DFT results

With GGA-PBEsol, we obtain for Ba₂ZrSnO₆ (#225) (remark: doubtful: the cell and its end members may not have kept one structure) a mixing energy relative to BaZrO₃ and BaSnO₃ in the I4/mcm structure of -28.49 meV atom⁻¹.